With r2SCAN+D3(BJ), we obtain for CCuNO [P2_1/m, no. 11] (+1.5% biaxial strain in the (001) plane, other dimensions held) (remark: doubtful) a conduction-band effective mass of 1.59 mₑ. With HSE06+D3, we obtain for AtBr2Cl [Cmc21] (remark: doubtful: it relaxed to a cell whose proportions differ from the given one's by over 8%) a conduction-band effective mass of 0.89 mₑ. With GAM, we obtain for O5TiW [Cm, no. 8] a conduction-band effective mass of 0.77 mₑ. Calculations on IO6ScSi [P312, no. 149] with MS-B86bl yield a conduction-band effective mass of 0.76 mₑ. Calculations on scheelite-type CaMoO4 [I4_1/a, no. 88] (-0.8% biaxial strain in the (100) plane) with DFT (r2SCAN) yield a conduction-band effective mass of 2.76 mₑ. With r2SCAN-L, we obtain for Ag2Cl6LiSb [R3, no. 146] a conduction-band effective mass of 0.97 mₑ. Calculations on Ba2CdSb2 [Cmc21] with DFT (r2SCAN) yield a conduction-band effective mass of 0.20 mₑ. With DFT (r2SCAN), we obtain for Ag2ZnSiS2Te2 [Cm] a conduction-band effective mass of 0.18 mₑ. With r2SCAN-L, we obtain for GeHfO3 [R3m, no. 160] a conduction-band effective mass of 0.65 mₑ. Calculations on Cl6Mo [P-31m, no. 162] (at 1 GPa) with mBJ yield a conduction-band effective mass of 1.48 mₑ. With DFT (r2SCAN), we obtain for Na2NbO6Ta [R3, no. 146] a conduction-band effective mass of 0.76 mₑ. Calculations on CSe2 [P42/mnm] (at 2 GPa) with HLE17 (remark: doubtful) yield a conduction-band effective mass of 1.21 mₑ. Calculations on CuN2P [I-42d, no. 122] (-2.4% uniaxial strain along [001]) with DFT (PBEsol) yield a conduction-band effective mass of 0.41 mₑ. Calculations on C7H10O5 [P2_1, no. 4] (at 1.5 GPa) with MS-PBEl yield a conduction-band effective mass of 4.05 mₑ. With DFT (PBEsol), we obtain for BrCl2K3 [P-3m1, no. 164] a conduction-band effective mass of 0.41 mₑ. Calculations on BaO6SrTiZr [F-43m, no. 216] with rev-vdW-DF2 yield a conduction-band effective mass of 0.59 mₑ. Calculations on C6H8O4 [P1] (at 3 GPa) with DFT-LDA (remark: doubtful: the cell's symmetry or starting geometry may have kept it from a lower structure) yield a conduction-band effective mass of 2.40 mₑ. Calculations on Hf2Pt3SSe9 [Cm, no. 8] with DFT-LDA yield a conduction-band effective mass of 0.59 mₑ. With rSCAN, we obtain for monoclinic HfO2 [P2_1/c, no. 14] (+4.5% shear strain between [010] and [001]) a conduction-band effective mass of 1.51 mₑ. With SCAN, we obtain for a sheet of ScAlCl6 (+3% biaxial strain in its plane) a conduction-band effective mass of 1.91 mₑ. Calculations on C2SiTi [P6_3mc, no. 186] (+1.5% uniaxial strain along [11-20], other dimensions held) with mBJ yield a conduction-band effective mass of 0.85 mₑ. Calculations on C7Si5Ti2 [R3m, no. 160] with DFT (r2SCAN) yield a conduction-band effective mass of 0.52 mₑ. Calculations on Cs2PbClI3 [Immm] with hybrid DFT (HSE06) yield a conduction-band effective mass of 0.22 mₑ. With hybrid DFT (HSE06), we obtain for Ba2BiTaO6 [C2/m] (-1.5% biaxial strain in the (010) plane) (remark: doubtful) a conduction-band effective mass of 0.48 mₑ. Calculations on InGaZnO4 [R3m] (+1% biaxial strain in the (10-10) plane) with mBJ yield a conduction-band effective mass of 0.33 mₑ. Measurements on unstrained InGaZnO4 (amorphous) find an electron mass of 0.34 m_e. With GLLB-SC, we obtain for SrCu2O2 [I41/amd] (+2.25% uniaxial strain along [110]) a conduction-band effective mass of 1.05 mₑ. Calculations on delafossite CuAlO2 [R-3m] (-2% uniaxial strain along [0001]) with DFT-LDA yield a conduction-band effective mass of 0.78 mₑ. Calculations on C52H46S4 [P-1] with rVV10 (remark: doubtful) yield a conduction-band effective mass of 2.44 mₑ. Calculations on S8TiZr3 [P-43m, no. 215] with DFT-LDA yield a conduction-band effective mass of 0.50 mₑ. Calculations on C2H6Zn [P2_1/c, no. 14] with DFT-LDA yield a conduction-band effective mass of 1.13 mₑ. With SCAN, we obtain for Bi2O9Si3 [P6_3/m, no. 176] a conduction-band effective mass of 0.85 mₑ. With hybrid DFT (HSE06), we obtain for K2SrCdSb2 [P-4m2] (on the lattice of Rb2SrCdSb2) a conduction-band effective mass of 0.12 mₑ.